Computed values

Formula	Case	Functional	Length of the shortest ruthenium–ruthenium bond [angstrom]	Length of the longest ruthenium–ruthenium bond [angstrom]	Ru–C(ads) bond length [angstrom]
Ru(0001), with a quarter layer of O in hcp hollows (2×2)	surface Ru atom (bonded to 9 Ru, and to C of the adsorbate; 1.2 Å below the adsorbate-free surface's top heavy atom) beside intact adsorbed HCHO, coverage 0.99 per nm²	r2SCAN+rVV10	2.58	2.71	2.13